DFT results

## AgBC₄N₄ [P4̄3m, cubic], -1.6% (001) biaxial strain
hybrid DFT (HSE06) results
calculated band gap Eg: 6.0 eV

## K₃ClBr₂ [P3̄m1, trigonal]
r2SCAN-L results
volume: 34 Å³ per atom

## Sr₂Mg₂SiGe [Ima2, orthorhombic]
DFT (r2SCAN) results
calculated band gap Eg: 0.0 eV

## Hf3TaSiGe [Aem2]
DFT (PBEsol) results
electronic density of states near the Fermi level (within about 0.4 eV): 0.410 states/eV per atom
ΔE relative to the C2 configuration: -2.305 meV/atom